First-principles data

| Formula | Space group | System | Method | Remark | Result |
|---|---|---|---|---|---|
| BaInAs | Pnma, No. 62 | (100) face, d_slab = 7.8 Å | hybrid DFT (HSE06) | doubtful | density of electronic states g(E) within roughly 0.2 eV on either side of the Fermi level 0.314 states/eV per atom |
| Ta₂VFe | P4/mmm, No. 123 | (110) face, d_slab = 8.7 Å | hybrid DFT (HSE06) | - | density of electronic states g(E) within roughly 0.2 eV on either side of the Fermi level 0.640 states/eV per atom; degree of spin polarisation around E_F -9.67 %; largest atomic spin magnetic moment 2.275 μ_B |
| Ca5Pd4Ag | P4/mmm | (110) surface, 9.9 Å film | HSE12s | - | density of electronic states g(E) within roughly 0.2 eV on either side of the Fermi level 0.334 states/eV per atom |
| TiNb₂C | P6₃/mmc, No. 194 | (101̄0) face, d_slab = 13.3 Å | vdW-DF | - | density of electronic states g(E) within roughly 0.2 eV on either side of the Fermi level 1.158 states/eV per atom |
| SrLaCoH₆ | F4̄3m, No. 216 | - | DFT-PBEsol | - | density of electronic states g(E) within roughly 0.2 eV on either side of the Fermi level 0.386 states/eV per atom; degree of spin polarisation around E_F 30.98 %; modulus of rigidity (Hill average) 30.60 GPa; Young's modulus (Voigt–Reuss–Hill average) 79.72 GPa; elastic constant C11 118.8 GPa; elastic constant C12 41.64 GPa |
| BaBi₅ | Immm, No. 71 | (100) face, d_slab = 10.1 Å | DFT (r2SCAN) | doubtful | density of electronic states g(E) within roughly 0.2 eV on either side of the Fermi level 0.487 states/eV per atom |
| InSn₂Te₄ | I4̄2d, No. 122 | (110) face, d_slab = 11.1 Å | MS-PBEl | - | density of electronic states g(E) within roughly 0.2 eV on either side of the Fermi level 0.156 states/eV per atom |
| Zr₃In | - | slab cut parallel to the (0001) plane, thickness ~10 Å, Pb replacing the outermost In atoms | DFT-PBEsol | - | density of electronic states g(E) within roughly 0.2 eV on either side of the Fermi level 1.270 states/eV per atom |